- Ru in P63/mmc, solute W on the (0001) surface, unreconstructed, with the A step (close-packed, with a square microfacet), on the vicinal (01-19) surface with terraces 10.5 Å wide on average, between A and B steps in turn, one W per 8.1 Å of step, with W as an adatom on the terrace, in an fcc hollow: PBEsol local magnetic moment on W 0.0 μB